Computed values

formula & case & theory & remark & result \\
\hline
O-vacancy defect near the interface of an amorphous Al2O3 film on amorphous SiO2 & layer: amorphous SiO2, distance from interface 1: 1.7 Å, bonded atoms: 2 Si & HISS & one site in one model; a metastable level in HSE06; not converged with the cell's size; the same calculation in HSE06 missed its lab check & transition level above valence band of amorphous Al2O3 (+2/+1) 3.68 eV \\
N vacancy close to the GaN(0001)/Al2O3 interface & depth 1.5 Å in GaN, interface 1 = Ga-polar (0001) GaN meeting Al2O3, 4 Ga nearest neighbours & HSE & one site in one model; one charge is only metastable; not converged with the cell's size; this method missed its lab check & transition level above valence band of amorphous Al2O3 (-1/-3) 4.50 eV; transition level below conduction band of amorphous Al2O3 (-1/-3) 0.94 eV; transition level above valence band of GaN (-2/-3) 4.05 eV; transition level below conduction band of GaN (-2/-3) -0.84 eV; transition level above valence band of amorphous Al2O3 (-2/-3) 4.47 eV; transition level below conduction band of amorphous Al2O3 (-2/-3) 0.97 eV \\